First-principles data

formula	symmetry	method	formation energy [eV per atom]
Cs2PbCl4Br2	I4/mmm	MS-PBEl	-1.29
ZrWSn2S8	C2/m	r2SCAN+D3(BJ)-ATM+SOC	-0.84